compound	space group	theory	remark	energy of mixing from ScZrNi2 and ScHfNi2 in the P4/mmm structure [meV/atom]
Sc-Hf-Zr-Ni compound Sc3HfZr2Ni6	No. 12	SCAN+rVV10	doubtful: it includes the strain energy of another functional's geometry	-3.027